Task: estimate the DFT-r2SCAN result for neutral antisite Th on the Pt sublattice (Th<sub>Pt</sub>) in Pt<sub>2</sub>Th (Fd-3m, cubic) (24-atom supercell).
Answer: D(E) averaged from about 0.4 eV below to about 0.4 eV above E<sub>F</sub> 0.778 states/eV per atom

Q: What does DFT-PBE give for a neutral vacant Al site (Va<sub>Al</sub>) in AlRuW (P3m1, trigonal) (27-atom supercell)?
A: The D(E) averaged from about 0.4 eV below to about 0.4 eV above E<sub>F</sub> is 0.608 states/eV per atom.

Task: estimate the DFT-PBEsol result for a (0001)-oriented hcp titanium surface (18.3 Å thick film).
Answer: mean NN distance 2.777 Å, distance between the top and bottom atomic planes of the slab 15.87 Å and shortest interatomic distance 2.718 Å

Task: estimate the HSE06@PBE result for the (010) surface of GeSiO4 (Cc) (8.9 Å film).
Answer: valence band maximum below the vacuum level 8.2 eV

Q: What does DFT-PBEsol give for a (111)-oriented MgZr<sub>3</sub> surface (Pm-3m, cubic) (10.2 Å thick film)?
A: The electron work function is 4.1 eV.

Task: estimate the HSE06@PBE result for a sheet of Janus SnSSe (P3m1) (1 layer) (remark: doubtful).
Answer: electron affinity 4.9 eV

Q: What does DFT-PBEsol give for a neutral C vacancy in Zr2RuC (P63/mmc) (32-atom cell)?
A: The D(E) averaged from about 0.4 eV below to about 0.4 eV above E<sub>F</sub> is 0.664 states/eV per atom.

Task: estimate the DFT-r2SCAN result for a (100)-oriented OSeZr surface (P4/nmm, tetragonal) (9.1 Å thick film).
Answer: γ<sub>surf</sub> 1.0 J m-2

Q: What does vdW-DF-cx give for a (11-20) film of ordered TaAs<sub>0.5</sub>P<sub>0.5</sub> (approximately 10 Å thick, with Bi on the outermost As sites)?
A: The valence band maximum below the vacuum level is 4.1 eV.

Q: What does r2SCAN+rVV10 give for a sheet of 1T-SnSe2 (P-3m1) (1 layer) (remark: doubtful: it includes the strain energy of another functional's geometry)?
A: The ΔH<sub>f</sub> is -0.4 eV atom⁻¹.

Q: What does DFT-PBEsol give for the (100) surface of In2Ga3As5 (C2) (13.8 Å film)?
A: The mean NN distance is 2.520 Å, the distance between the top and bottom atomic planes of the slab is 12.44 Å and the shortest interatomic distance is 2.434 Å.

Task: estimate the DFT-r2SCAN result for a (010)-oriented AgInSn surface (Amm2, orthorhombic) (5.2 Å thick film).
Answer: electron work function 4.1 eV

Task: estimate the revPBE result for the (010) surface of TiAl2 (Cmmm) (12.2 Å film) (remark: doubtful: it includes the strain energy of another functional's geometry).
Answer: γ<sub>surf</sub> 1.6 J m-2

Q: What does DFT-r2SCAN give for orthorhombic nickel monosilicide (Pnma, orthorhombic)?
A: The D(E) averaged from about 0.2 eV below to about 0.2 eV above E<sub>F</sub> is 0.273 states/eV per atom.

Task: estimate the DFT-PBEsol result for ordered InSe<sub>0.75</sub>S<sub>0.25</sub> (Pm-3m, cubic).
Answer: ΔH<sub>f</sub> -0.4 eV atom⁻¹

Q: What does DFT-PBEsol give for a (001)-oriented ordered Si<sub>0.5</sub>Ge<sub>0.5</sub> surface (C2/c, monoclinic) (H-passivated thin film, t = 11.1 Å)?
A: The nucleus-to-nucleus film thickness excluding hydrogen atoms is 9.543 Å and the shortest distance between non-H atoms is 2.338 Å.

Task: estimate the HSEsol result for a sheet of ZnIn2S4.
Answer: calculated E<sub>gap</sub> (HOMO-LUMO) 0.168 eV

In experiments on ZrO2 (amorphous), the mean surface energy is 0.7 J/m² (surface enthalpy, derived from experimental data).
Task: estimate the SevenNet-l3i5+D3(BJ) (machine-learned potential) result for a (010)-oriented polar orthorhombic zirconia surface (10.1 Å thick film).
Answer: γ<sub>surf</sub> 1.9 J m-2

Experimentally, CaO (Fm-3m) has a mean surface energy of 1.37 J/m² (powder, 296 K, surface enthalpy from heat of solution, heat of dissolution).
Task: estimate the DFT-PBE result for the (110) surface of rock-salt CaO (Fm-3m) (6.8 Å film).
Answer: γ<sub>surf</sub> 1.4 J m-2

Q: What does DFT-PBEsol give for a neutral vacant Cu site (Va<sub>Cu</sub>) in CuNiPt (F-43m, cubic) (24-atom supercell, elemental reference states)?
A: The formation enthalpy is -1.1 eV.

Q: What does DFT-PBEsol give for ordered Ge<sub>0.875</sub>Si<sub>0.125</sub> (Amm2, orthorhombic)?
A: The calculated E<sub>gap</sub> (HOMO-LUMO) is 0.147 eV.

Task: estimate the DFT-PBE result for L12 Pt<sub>3</sub>Zn (remark: doubtful).
Answer: average Fermi velocity 4.108 10⁵ m/s

Task: estimate the DFT-PBE result for ordered ZrGe<sub>0.5</sub>Si<sub>0.5</sub>O<sub>4</sub> (Cmm2, orthorhombic).
Answer: cell length a 6.506 Å, b 6.554 Å and c 6.128 Å

Task: estimate the vdW-DF-C09 result for MnReS4 (P-1) (remark: doubtful).
Answer: electron band mass 2.99 m0

Q: What does DFT (LDA) give for neutral antisite Ga on the Sb sublattice (Ga<sub>Sb</sub>) in As<sub>2</sub>GaIn<sub>2</sub>Sb (Cm, monoclinic) (30-atom supercell, elemental reference states) (remark: doubtful: it includes the strain energy of another functional's geometry)?
A: The formation enthalpy is 1.5 eV.

Q: What does DFT-r2SCAN give for a (001)-oriented Al<sub>2</sub>Ga surface (Immm, orthorhombic) (13.0 Å thick film) (remark: doubtful: it includes the strain energy of another functional's geometry)?
A: The γ<sub>surf</sub> is 1.0 J m-2.

Q: What does PBEsol+D3(BJ) give for Mg2Zn2SnSiO8 (Imm2) (remark: doubtful: it includes the strain energy of another functional's geometry)?
A: The ΔH<sub>mix</sub> relative to Mg<sub>4</sub>SnSiO<sub>8</sub> (F-43m) and Zn<sub>4</sub>SnSiO<sub>8</sub> (F-43m) is -4.360 meV per atom.

Q: What does PET-MAD-S 1.6+D3(BJ) (machine-learned potential) give for an As-for-S substitution (As<sub>S</sub>) (site 3 of 3) in ordered WS<sub>1.5</sub>Se<sub>0.5</sub> (P3m1, trigonal) (site fraction 1/12)?
A: The ΔE<sub>sub</sub> is 1.6 eV.

Q: What does DFT-PBEsol give for spinel cadmium orthosilicate?
A: The mean atomic volume is 12 Å³ per atom.

Task: estimate the MACE-MPA-0 (machine-learned potential) result for ordered Co<sub>2</sub>Hf<sub>0.5</sub>Zr<sub>0.5</sub>Si<sub>0.5</sub>Ge<sub>1.5</sub> (Amm2, orthorhombic).
Answer: G<sub>Hill</sub> 73.66 GPa, Young's modulus E in the Hill approximation 193.2 GPa, maximum zone-centre vibrational frequency of the computational cell 399.8 1/cm, ΔH<sub>mix</sub> relative to Co<sub>4</sub>HfZrSi<sub>4</sub> (Cmmm) and Co<sub>4</sub>HfZrGe<sub>4</sub> (Cmmm) 0.748 meV per atom, polycrystalline Poisson's ratio ν (Hill average) 0.311 and aggregate compressional wave velocity V<sub>P</sub> 5.556 km/s

Task: estimate the DFT-r2SCAN result for a S-for-As substitution (S<sub>As</sub>) (next to 4 Ga) in As<sub>2</sub>Ga<sub>5</sub>InSb<sub>4</sub> (P3m1, trigonal) (site fraction 1/6).
Answer: calculated E<sub>gap</sub> (HOMO-LUMO) 0.000 eV

Q: What does SevenNet-0 (machine-learned potential) give for Bi4AsTe4I (C2/m)?
A: The lowest q = 0 optical phonon frequency ν<sub>opt</sub> (minus sign if imaginary) is 11.73 1/cm.